Simulation summary

HfNiCuIn (space group F-43m, No. 216), Sc replacing Hf (ScHf), 1/8 substitution by DFT-PBEsol -> substitution energy -0.27 eV